Computed values

Q: What does HSE06 on r2SCAN geometries give for a Zn atom (neighbours O at 1.91, 1.97 and 2.03 Å; H at 1.66 Å; nearest metal Zn at 2.83 Å; 1.66 Å from the defect) at an O vacancy holding one H (charge +1; as H on metal; the missing O was bonded to 4 Zn; nearest metals Zn at 1.7 Å, Zn at 1.9 Å, Zn at 2.1 Å, Zn at 2.4 Å and Zn at 3.4 Å) in a-Ga-Zn-O (cation ratio Ga:Zn = 1:2) (remark: such values missed their lab check; a learned potential made the glass; the sign means little, as η is near 1)?
A: The C_Q (e²qQ/h) of ⁶⁷Zn is 15.8 MHz and the asymmetry η_Q of the quadrupole coupling tensor is 0.94.

Task: estimate the LAK on r2SCAN geometries result for a Zn atom (bonded to 4 O; 3.70 Å from the defect) at an O vacancy holding one H (charge -1; as H on metal; the missing O was bonded to 2 In and 2 Zn; nearest metals Zn at 1.8 Å, Zn at 2.0 Å, In at 2.3 Å, In at 2.7 Å and Zn at 3.4 Å) in a-In-Zn-O (cation ratio In:Zn = 1:5) (remark: such values missed their lab check; a learned potential made the glass; it may ionize in a larger cell; metals trap two of the electrons, and in HSE06 such forms are almost never as stable as charge +1; the sign means little, as η is near 1).
Answer: C_Q (e²qQ/h) of ⁶⁷Zn -20.5 MHz

Q: What does r²SCAN give for a Zn atom (bonded to 3 O; to 4 O without the defect; 1.48 Å from the defect) at an O vacancy with one H 3.9 Å away (charge -1; as H on metal; the missing O was bonded to 1 In and 3 Zn; the metals nearest to the vacant site are Zn at 1.5 Å, Zn at 1.7 Å, Zn at 1.8 Å, Zn at 2.6 Å and Zn at 2.9 Å) in a-In-Zn-O (cation ratio In:Zn = 1:3) (remark: such values missed their lab check; a learned potential made the glass; metals trap two of the electrons, and in HSE06 such forms are almost never as stable as charge +1)?
A: The C_Q (e²qQ/h) of ⁶⁷Zn is 14.1 MHz and the asymmetry η_Q of the quadrupole coupling tensor is 0.89.

Q: What does r²SCAN give for a Zn atom (bonded to 3 O and 1 H; to 4 O without the defect; 1.69 Å from the defect) at an O vacancy holding one H (charge -1; as H on metal; the missing O was bonded to 2 In and 2 Zn; nearest metals In at 2.0 Å, Zn at 2.0 Å, In at 2.1 Å, Zn at 2.3 Å and Ga at 3.4 Å) in amorphous InGaZnO_x (In/Ga/Zn molar ratio 2/1/2) (remark: such values missed their lab check; a learned potential made the glass; it may ionize in a larger cell; metals trap two of the electrons, and in HSE06 such forms are almost never as stable as charge +1)?
A: The C_Q (e²qQ/h) of ⁶⁷Zn is 31.7 MHz and the asymmetry η_Q of the quadrupole coupling tensor is 0.25.

Q: What does HSE06 on r2SCAN geometries give for a Zn atom (bonded to 4 O; 3.83 Å from the defect) at an O vacancy holding one H (charge -1; as H on metal; the missing O was bonded to 4 Zn; nearest metals Zn at 1.9 Å, Zn at 2.0 Å, Zn at 2.1 Å, Zn at 2.2 Å and Zn at 3.4 Å) in amorphous Ga-Zn oxide (Ga:Zn = 1:5) (remark: such values missed their lab check; a learned potential made the glass; it may ionize in a larger cell; metals trap two of the electrons, and in HSE06 such forms are almost never as stable as charge +1)?
A: The C_Q (e²qQ/h) of ⁶⁷Zn is 11.7 MHz.

Task: estimate the LAK on r2SCAN geometries result for a Zn atom (bonded to 4 O; 3.76 Å from the defect) at an O vacancy (charge 0; the missing O was bonded to 1 Ga and 2 Zn; nearest metals Ga at 1.5 Å, Zn at 1.6 Å, Zn at 1.8 Å, Zn at 2.9 Å and Zn at 3.8 Å) in a-Ga-Zn-O (cation ratio Ga:Zn = 1:1) (remark: such values missed their lab check; a learned potential made the glass; the sign means little, as η is near 1).
Answer: C_Q (e²qQ/h) of ⁶⁷Zn -10.6 MHz

Task: estimate the r²SCAN result for a Zn atom (bonded to 4 O; 3.81 Å from the defect) at interstitial H (charge -1; as H on metal; nearest metals In at 1.9 Å, In at 1.9 Å, Ga at 3.2 Å, Ga at 3.3 Å and Ga at 3.3 Å) in amorphous InGaZnO_x (In/Ga/Zn molar ratio 3/1/1) (remark: such values missed their lab check; a learned potential made the glass; usually not the lowest form at this charge).
Answer: C_Q (e²qQ/h) of ⁶⁷Zn 33.7 MHz and asymmetry η_Q of the quadrupole coupling tensor 0.60

Task: estimate the r²SCAN result for a Zn atom (bonded to 4 O at 1.93 to 1.98 Å) in amorphous In-Ga-Zn oxide (In:Ga:Zn = 1:3:6) (defect-free, quenched sample 6) (remark: such values missed their lab check; a learned potential made the glass).
Answer: C_Q (e²qQ/h) of ⁶⁷Zn -15.6 MHz and asymmetry η_Q of the quadrupole coupling tensor 0.49

Task: estimate the r²SCAN result for a Zn atom (bonded to 4 O at 1.89 to 2.16 Å) in amorphous InGaZnO_x (In/Ga/Zn molar ratio 2/1/3) (no defects, quench #6) (remark: such values missed their lab check; a learned potential made the glass).
Answer: C_Q (e²qQ/h) of ⁶⁷Zn 27.7 MHz and asymmetry η_Q of the quadrupole coupling tensor 0.79

Task: estimate the r²SCAN result for a Zn atom (bonded to 4 O at 1.92 to 2.06 Å) in a-In-Zn-O (cation ratio In:Zn = 1:1) (no defects, quench #6) (remark: such values missed their lab check; a learned potential made the glass).
Answer: C_Q (e²qQ/h) of ⁶⁷Zn 21.0 MHz and asymmetry η_Q of the quadrupole coupling tensor 0.54

Q: What does r²SCAN give for a Zn atom (bonded to 4 O and 1 H; to 4 O without the defect; 1.75 Å from the defect) at interstitial H (charge -1; as H on metal; nearest metals Ga at 1.7 Å, Zn at 1.8 Å, Ga at 2.2 Å, Zn at 3.0 Å and Ga at 3.1 Å) in amorphous Ga-Zn oxide (Ga:Zn = 2:1) (remark: such values missed their lab check; a learned potential made the glass; usually not the lowest form at this charge)?
A: The C_Q (e²qQ/h) of ⁶⁷Zn is -9.2 MHz and the asymmetry η_Q of the quadrupole coupling tensor is 0.46.

Task: estimate the HSE06 on r2SCAN geometries result for a Zn atom (bonded to 3 O; to 4 O without the defect; 1.89 Å from the defect) at an O vacancy (charge 0; the missing O was bonded to 2 Ga and 1 Zn; nearest metals Ga at 1.5 Å, Ga at 1.6 Å, Zn at 1.9 Å, Ga at 3.5 Å and Zn at 3.5 Å) in amorphous InGaZnO_x (In/Ga/Zn molar ratio 1/3/2) (remark: such values missed their lab check; a learned potential made the glass).
Answer: C_Q (e²qQ/h) of ⁶⁷Zn 27.9 MHz

Task: estimate the HSE06 on r2SCAN geometries result for a Zn atom (bonded to 4 O; 2.45 Å from the defect) at interstitial H (charge -1; as H on metal; nearest metals Ga at 1.6 Å, Zn at 2.4 Å, Ga at 2.8 Å, Zn at 2.9 Å and Ga at 3.0 Å) in amorphous InGaZnO_x (In/Ga/Zn molar ratio 1/4/1) (remark: such values missed their lab check; a learned potential made the glass; usually not the lowest form at this charge; the sign means little, as η is near 1).
Answer: C_Q (e²qQ/h) of ⁶⁷Zn -28.8 MHz

Q: What does LAK on r2SCAN geometries give for a Zn atom (neighbours O at 1.91, 1.92 and 2.02 Å; H at 1.74 Å; nearest metal In at 3.12 Å; 1.74 Å from the defect) at an O vacancy with one H 3.8 Å away (charge -1; as H on metal; the missing O was bonded to 3 In and 1 Zn; the metals nearest to the vacant site are Zn at 1.8 Å, In at 1.8 Å, In at 2.2 Å, Zn at 2.9 Å and In at 3.2 Å) in a-In-Zn-O (cation ratio In:Zn = 2:1) (remark: such values missed their lab check; a learned potential made the glass; it may ionize in a larger cell; metals trap two of the electrons, and in HSE06 such forms are almost never as stable as charge +1)?
A: The C_Q (e²qQ/h) of ⁶⁷Zn is -20.1 MHz and the asymmetry η_Q of the quadrupole coupling tensor is 0.67.

Task: estimate the r²SCAN result for a Zn atom (bonded to 4 O; 3.39 Å from the defect) at an O vacancy (charge +2; the missing O was bonded to 1 Ga and 2 Zn; nearest metals Zn at 2.1 Å, Zn at 2.3 Å, Ga at 2.9 Å, Zn at 3.1 Å and Zn at 3.2 Å) in amorphous InGaZnO_x (In/Ga/Zn molar ratio 1/1/4) (remark: such values missed their lab check; a learned potential made the glass).
Answer: C_Q (e²qQ/h) of ⁶⁷Zn 20.5 MHz and asymmetry η_Q of the quadrupole coupling tensor 0.53

Task: estimate the HSE06 on r2SCAN geometries result for a Zn atom (bonded to 4 O; 3.30 Å from the defect) at interstitial H (charge -1; as a hydroxyl; nearest metals Zn at 2.4 Å, Zn at 2.5 Å, Zn at 2.6 Å, Zn at 2.7 Å and In at 2.8 Å) in amorphous InGaZnO_x (In/Ga/Zn molar ratio 1/1/2) (remark: such values missed their lab check; a learned potential made the glass; it may ionize in a larger cell; metals trap two of the electrons, and in HSE06 such forms are almost never as stable as charge +1).
Answer: C_Q (e²qQ/h) of ⁶⁷Zn -20.3 MHz

Task: estimate the r²SCAN result for a Zn atom (bonded to 4 O; 3.24 Å from the defect) at interstitial H (charge -1; as a hydroxyl; nearest metals In at 2.4 Å, In at 2.7 Å, In at 2.8 Å, In at 2.8 Å and Zn at 3.2 Å) in a-In-Zn-O (cation ratio In:Zn = 5:1) (remark: such values missed their lab check; a learned potential made the glass; it may ionize in a larger cell; metals trap two of the electrons, and in HSE06 such forms are almost never as stable as charge +1; includes a lasting rearrangement of the glass).
Answer: C_Q (e²qQ/h) of ⁶⁷Zn -23.0 MHz and asymmetry η_Q of the quadrupole coupling tensor 0.70

Task: estimate the HSE06 on r2SCAN geometries result for a Zn atom (bonded to 4 O; 2.27 Å from the defect) at an O vacancy holding two H (charge +2; as one H on metal and a hydroxyl; the missing O was bonded to 2 In, 1 Ga and 1 Zn; nearest metals In at 2.2 Å, Zn at 2.2 Å, In at 2.3 Å, Ga at 2.3 Å and In at 3.4 Å) in amorphous In-Ga-Zn oxide (In:Ga:Zn = 5:1:3) (remark: such values missed their lab check; a learned potential made the glass).
Answer: C_Q (e²qQ/h) of ⁶⁷Zn -23.0 MHz

Q: What does LAK on r2SCAN geometries give for a Zn atom (bonded to 4 O; 3.18 Å from the defect) at interstitial H (charge -1; as H on metal; nearest metals Zn at 1.6 Å, In at 1.8 Å, Zn at 2.4 Å, Zn at 2.9 Å and Zn at 3.1 Å) in amorphous In-Zn oxide (In:Zn = 1:2) (remark: such values missed their lab check; a learned potential made the glass; usually not the lowest form at this charge)?
A: The C_Q (e²qQ/h) of ⁶⁷Zn is 24.1 MHz.

Q: What does r²SCAN give for a Zn atom (bonded to 4 O; to 5 O without the defect; 1.88 Å from the defect) at an O vacancy (charge +2; the missing O was bonded to 2 Ga and 1 Zn; nearest metals Ga at 1.8 Å, Zn at 1.9 Å, Ga at 2.7 Å, Ga at 2.7 Å and Ga at 3.4 Å) in amorphous InGaZnO_x (In/Ga/Zn molar ratio 2/1/1) (remark: such values missed their lab check; a learned potential made the glass; the sign means little, as η is near 1)?
A: The C_Q (e²qQ/h) of ⁶⁷Zn is 42.3 MHz and the asymmetry η_Q of the quadrupole coupling tensor is 0.92.

Q: What does HSE06 on r2SCAN geometries give for a Zn atom (bonded to 4 O; 2.83 Å from the defect) at interstitial H (charge +1; as a hydroxyl; nearest metals Zn at 2.4 Å, Zn at 2.5 Å, Zn at 2.7 Å, Zn at 2.8 Å and Ga at 3.1 Å) in amorphous InGaZnO_x (In/Ga/Zn molar ratio 3/1/2) (remark: such values missed their lab check; a learned potential made the glass)?
A: The C_Q (e²qQ/h) of ⁶⁷Zn is -14.6 MHz.